Within HISS, a (100)-oriented orthorhombic Mn3Ga2Al surface (space group Cmmm) (3.8 Å thick layer) is found to have a theoretical band gap of 0.00 eV.